4H-silicon carbide, (Hᵢ–As_{Si}) defect complex, 4H polytype, charge +1, spin 1/2, on the quasi-cubic site of Si, about Cs symmetry, nucleus: C with 3 Si at 1.89 to 1.90 Å and 1 As at 1.92 Å, 1.92 Å from the atom with the most spin | HSE06 (remark: this charge is never the stable one) | ¹³C hyperfine A-tensor eigenvalue closest to zero: 12.2 MHz | intermediate-magnitude principal value of the ¹³C hyperfine tensor: 12.3 MHz | A(¹³C) principal value (largest in magnitude): 34.9 MHz | core spin-polarisation contribution to the ¹³C Fermi contact term: -7.30 MHz